DFT results

gas-phase dissociative electron attachment e⁻ + PCl2(NEtMe) → PCl(NEtMe) + Cl⁻ / r²SCAN-D4//ωB97X-D3(BJ) (remark: not checked against measurements) / thermochemical threshold energy at 0 K -0.12 eV
electron-induced heterolytic cleavage CF3Cl → CF2Cl⁺ + F⁻ in the gas phase / B2GP-PLYP-D3(BJ)//ωB97X-D3(BJ) (remark: not checked against measurements) / thermochemical threshold energy at 0 K 10.27 eV
gas-phase dissociative electron attachment e⁻ + ZrCp(OH)3 → Zr(OH)3 + Cp⁻ / r²SCAN-D4//ωB97X-D3(BJ) (remark: not checked against measurements) / thermochemical threshold energy at 0 K 2.09 eV
the gas-phase dissociative electron attachment e⁻ + WCl6 → WCl5⁻ + Cl / B2GP-PLYP-D3(BJ)//ωB97X-D3(BJ) (remark: not checked against measurements) / thermochemical threshold energy at 0 K -0.96 eV
electron-attachment-induced fragmentation of vapor-phase IrO(OH)2 into Ir(OH)2⁻ and neutral O / ωB97M-V//ωB97X-D3(BJ) (remark: not checked against measurements) / thermochemical threshold energy at 0 K 2.72 eV
gas-phase dissociative electron attachment e⁻ + P(OMe)3 → P(OMe)2⁻ + OCH3 / ωB97M-V//ωB97X-D3(BJ) (remark: not checked against measurements) / thermochemical threshold energy at 0 K 3.36 eV
electron-attachment-induced fragmentation of vapor-phase CF3CH2CHF2 into CHF2CH2CF2⁻ and neutral F, parent molecule: 1,1,1,3,3-pentafluoropropane / PBE0-D3(BJ)//ωB97X-D3(BJ) (remark: not checked against measurements) / thermochemical threshold energy at 0 K 4.22 eV
gas-phase ion-pair formation e⁻ + SnH3Me → SnH3⁺ + CH3⁻ + e⁻ / CCSD(T)//ωB97X-D3(BJ) (remark: not checked against measurements) / thermochemical threshold energy at 0 K 10.49 eV